Computed values

formula  space group  system  theory  result
lithium copper indium sulfide LiCuIn<sub>2</sub>S<sub>4</sub>  I-4  -  TASK  TASK-calculated energy separation between the lowest direct gap and the fundamental gap 0.00 eV
barium chromium nitride Ba<sub>3</sub>CrN<sub>3</sub>  P6<sub>3</sub>/m  j: 1.0, double counting: following, bands: r2scan, kelvin: 600  r²SCAN+DMFT at 600 K with J = 1 eV  smaller of the magnetic-ion shares of the valence and conduction band edge states in DMFT, taken as 0 when no gap exists or a wide band sets it 0.00 %
manganese nitride Mn<sub>4</sub>N<sub>3</sub>  P4/mmm  -  r2SCAN  average volume per atom 10 Å^3/atom
IrSrSiN  P4/nmm  -  r2SCAN  magnetic moment 0.0 μB/atom
zirconium iron silicide ZrFe<sub>5</sub>Si<sub>3</sub>  P2<sub>1</sub>/m  (001) slab  r2SCAN  surface energy γ 2.0 J m⁻²
Cd<sub>2</sub>Mg<sub>2</sub>Te<sub>3</sub>Se  C2  -  HSE06  computed min. direct gap 2.32 eV
Mn2FeAl  Imm2  -  r2SCAN  B<sub>0</sub> 105 GPa
ilmenite-type NaNbO3  R-3  (10-17) surface  r2SCAN  surface energy γ 0.6 J m⁻²
SnWO4  Pnna  (100) surface  r2SCAN  surface energy γ 0.4 J m⁻²
Ho<sub>2</sub>CTe  P6<sub>3</sub>/mmc  -  r²SCAN+rVV10  E<sub>f</sub> -1.1 eV/atom
(01-12)-oriented YScB<sub>2</sub>O<sub>6</sub> surface  R-3  -  r2SCAN  surface energy γ 1.0 J m⁻²
Ba<sub>2</sub>ZnP<sub>2</sub>O<sub>8</sub>  C2/m  -  r2SCAN  magnetic moment 0.0 μB/atom